beta-LiAl, (110) facet, t_film = 6.7 Å | LDA | DOS within ~0.2 eV of E_F 0.261 states/eV per atom